Calculated properties

At the r2SCAN on r2SCAN+rVV10 geometries level, an isolated slab with 8 metal-atom layers built from bulk ferroelectric Pca21 Hf0.5Zr0.5O2 in the (101) orientation (1×2 slab, polar along c, layer-by-layer Hf/Zr ordering, each 74 Å² cell carrying 1 added F⁻ on its positive face and 1 F in place of O on its negative face) (remark: not checked against measurements; includes the effect of the field from its faces' net charge; the bare film is only metastable) shows a surface charge-pair formation energy E_f with respect to the clean film (per pair, HF in, H2O out, favorable if negative) of -4.720 eV.